* gas-phase dissociative ionization e⁻ + FeCpEt(CO) → FeCp(CO)⁺ + C2H5 + 2 e⁻: ωB97M-V//ωB97X-D3(BJ) (remark: not checked against measurements; a ground state's spin is unsure) thermochemical threshold E_th(0 K) 8.63 eV
* zinc blende Zn0.67Mg0.33O with Be on 16.7% of the cation sites, stress-free, one quasi-random Zn24Mg16Be8O48 cell: DFT-LDA (remark: the same calculation in HSE06 missed its lab check) computed band gap (counting any defect levels) 1.98 eV
* amorphous SiO2 with 4.1 OH per nm², etch step (*O)SiF3 + CF2(g) → SiF3-CF2-*O (CF2 inserting into the Si-O back bond; once the site has reacted with 2 HF), at a site where one Si atom starts bonded to F at 1.56, F at 1.57, F at 1.57, O at 1.60 Å, 1.45 nm² cell: ωB97M-V//r2SCAN+rVV10 with a CCSD(T) cluster correction (remark: not checked against measurements; one patch of a glass that a learned potential made; one site of one small amorphous model; the surface is metastable, as it has a lower form) adsorption energy E_ads prior to reaction, with negative values for exothermic adsorption -0.37 eV, energy of the product relative to the separated reactants -0.56 eV
* gaseous HfF3(NH3), name: amminetrifluorohafnium: binary-encounter-Bethe (BEB) theory on Hartree-Fock orbitals with an ωB97M-V threshold (remark: not checked against measurements; Hartree-Fock's electronic state may differ from DFT's) peak electron-impact total ionization cross section (TICS) 9.37 Å², electron energy at the peak of the ionisation cross section 100 eV
* an isolated pair of neutral F and Pb atoms, lowest electronic state found: scalar-relativistic r2SCAN excitation energy from the lowest to the next electron configuration found at 0.25 Å 0.59 eV, excitation energy from the lowest to the next electron configuration found at 0.3 Å 0.39 eV, excitation energy from the lowest to the next electron configuration found at 0.35 Å 0.87 eV, excitation energy from the lowest to the next electron configuration found at 0.6 Å 0.07 eV, excitation energy from the lowest to the next electron configuration found at 0.7 Å 0.56 eV, excitation energy from the lowest to the next electron configuration found at 0.8 Å 0.68 eV
* AlN (space group P6₃mc), periodically ordered alloy containing 1 Ga_Al per 2 Al lattice sites, wurtzite structure, neutral AlGaN2 cell of symmetry P3m1, Ga fills whole (0001) planes, in tension along [0001], other stresses relaxed: r2SCAN meta-GGA dilatation at 15% applied strain in tension 12.3 %, dilatation at 16.2% applied strain in tension 13.6 %, dilatation at 17.5% applied strain in tension 15.2 %
* perovskite SrTiO3 with 1 Zn for Ti and 2 La for Sr in 4 formula units, lowest arrangement found, stress-free, space group P1, pseudocubic axes a ≤ b ≤ c: r2SCAN+rVV10 (remark: not checked against measurements; omits the quantum motion that keeps real SrTiO3 non-polar; includes local shifts around the defects) mean Ti polar displacement along the a axis 0.001 Å, b component of the average Ti polar displacement 0.061 Å, mean polar off-centring of titanium along the c axis 0.034 Å
* Ge in place of one Al atom 2.5 Å below the Al/Sc-terminated Al3Sc(111) surface: rev-vdW-DF2 height h of Ge above the top atoms of the bare surface -2.53 Å, off-center displacement of Ge 0.04 Å, closest germanium–scandium contact distance 2.75 Å, closest germanium–aluminum contact distance 2.87 Å, partial charge on Ge from Bader analysis -1.26 e, maximum displacement of the host atoms 0.12 Å
* atomic F adsorbate/tetragonal MoSi₂(112) (Si-terminated): RPBE//rev-vdW-DF2 (remark: the same calculation in rev-vdW-DF2 missed its lab check) E_ads (negative if bound) -5.22 eV, formation energy relative to HF(g) and H₂(g) -1.54 eV
* InGaZnO₄ quenched into the amorphous state at 270 K ps⁻¹, O atom (neighbours Ga at 1.84 Å (which has 4 O), Ga at 1.91 Å (4 O), Ga at 1.96 Å (4 O)), defect-free, quenched sample 3, 1 eV broadening, energy scale calibrated to ZnO's measured peak: r2SCAN with a full core hole (remark: not checked against measurements; a learned potential made the glass) oxygen K-shell absorption cross-section σ at the spectrum's only peak 1.38 Mb
* amorphous InZnO_x (In/Zn = 1/1), O atom (bonded to 1 In and 3 Zn; 3.41 Å from the defect) at an O vacancy (charge +2; the missing O was bonded to 2 In and 2 Zn; nearest metals Zn at 2.3 Å, In at 2.5 Å, In at 2.7 Å, Zn at 3.1 Å and Zn at 3.2 Å): HSE06 on r2SCAN geometries (remark: such values missed their lab check; a learned potential made the glass) ¹⁷O quadrupole coupling C_Q (eQV_zz/h) -2.93 MHz
* gaseous (allyl)(cyclopentadienyl)palladium (PdCp(allyl)), C atom (bonded to 2 H, C and Pd; one of 2 alike), isolated molecule: HSE06 ΔSCF on r2SCAN+rVV10 geometries (remark: its lab check passed, but lacked some of these elements) carbon 1s ionisation energy referred to the vacuum level and calibrated against one measured line 290.00 eV, carbon 1s core-electron binding energy shift (ΔCEBE) from C bonded to 4 H in gaseous CH₄ -0.84 eV
* the gas-phase reaction GeCl3(NH2) → GeCl2(NH2) + Cl: a collision-limit estimate on ωB97M-V//PBE0-D3(BJ) (remark: not checked against measurements) upper-limit estimate of log10(k_∞ / s⁻¹) at T = 200 °C -24.3, upper-limit estimate of log10(k_∞ / s⁻¹) at T = 300 °C -17.1, upper-limit estimate of log10(k_∞ / s⁻¹) at T = 400 °C -12.0
* reaction Ti(NH3)CpCl3* → Ti(NH2)CpCl3* + H* on N/Ti-terminated TiN(100): RPBE//rev-vdW-DF2 (remark: this method puts whole depositions too far uphill) reaction energy with each species adsorbed separately -0.22 eV
* gas-phase reaction HfCl4 + Si(OH)(OSiH3)3 → Hf(OSi(OSiH3)3)Cl3 + HCl, second reactant: a molecular model of a lone silanol; surface modeled: silica: ωB97X-D3(BJ) reaction entropy change ΔS at 298 K and a pressure of 1 bar -48.4 J/(mol K), ΔZPVE from reactants to products -7.6 kJ/mol
* the gas-phase dissociative ionization e⁻ + Ru(CNMe) → Ru⁺ + CNMe + 2 e⁻, CNMe: methyl isocyanide: r2SCAN-D4//ωB97X-D3(BJ) (remark: not checked against measurements; an atom's spin-orbit lowering may be too small) thermochemical threshold E_th(0 K) 9.70 eV